Computed values

compound & case & theory & remark & Bader charge of the attacked Ga [e] & Bader charge of the leaving O [e] & Bader charge of the molecule's N [e] & Bader charge of the transferred H [e] \\
\hline
InGaZnO$_{4}$ in non-crystalline form & reaction Ga-O + NH3 → Ga-NH2 + H-O of one molecule with one Ga-O bond, single Ga–O bond (1.91 Å) selected for a low-lying transition state, with the Ga under attack coordinated by 5 O and the leaving O coordinated by 2 Ga + 1 In, angles to the bond 104° and 105°, product state & r²SCAN+rVV10 & a learned potential made the glass; other bonds change too & 1.92 & -1.31 & -1.31 & 0.62 \\